- Ni(111) biaxially stretched by 3%: r2SCAN+rVV10 electron work function 4.8 eV
- cubic RuTi(100) (Pm-3m), slab thickness 15.3 Å, stepped termination, in-plane cell 3.07 Å × 6.13 Å: r2SCAN (remark: r2SCAN probably overstates the clean faces' magnetism) electron work function 3.6 eV
- FePd (P4/mmm), (001) surface, L10 structure, 18.6 Å slab, relaxed in the 1×1 cell, cut between atomic planes 1.86 Å apart, with Fe outermost on one side and Pd on the other: PBEsol electron work function (on the side cut with Fe outermost) 4.5 eV, electron work function (on the side cut with Pd outermost) 4.8 eV
- cubic TiN (Fm-3m), cleavage along a (100) plane decorated with C interstitials, 1 C per 4 primitive 2D cells (2.79 nm⁻²), neutral cell, 2.12 Å interlayer gap at the cut, mixed Ti/N termination on both sides, C at the relaxed free surface after fracture: r2SCAN electron work function (of the face with C) 4.1 eV
- ZrN (Fm-3m), (110) surface, 16.2 Å slab, with a stepped cut in a cell of 4.59 × 6.49 Å: r2SCAN (remark: r2SCAN probably overstates the clean faces' magnetism) electron work function 2.5 eV; vs experiment: ZrN (Fm-3m): work function = 3.9 eV
- hexagonal Ti(11-29) (P63/mmc), stepped surface with (0001) terraces, unreconstructed: RPBE on rescaled PBEsol geometries (remark: not checked against measurements) electron work function 3.5 eV; vs experiment: Ti (hcp, P63/mmc): work function = 4.33 eV
- Co (P63/mmc), cleavage through a sheet of interstitial He in the (0001) plane, 4.78 He per nm² or 1 per 4 primitive cells of the plane, neutral cell, cut between atomic planes 1.98 Å apart, with He on the relaxed surface after cleaving: PBEsol electron work function (of the face with He) 5.1 eV